Al3 Re1 Th2 (P6_3/mmc, #194), face: (1 0 0), rich: Al by r2SCAN+rVV10 => surface energy of the most stable (100) termination in the Al-rich limit 1.54 J/m2